Computed values

When orthorhombic GaAl2P3 [C2221] is calculated with PET-OMAD-S (machine-learned potential), the modulus of rigidity (Hill average) is 43.39 GPa, the Hill Young's modulus EH is 110.5 GPa, the νH is 0.273, the HV (empirical estimate) is 6.552 GPa, the polycrystalline longitudinal sound velocity is 6.873 km/s and the vt (polycrystal) is 3.838 km/s.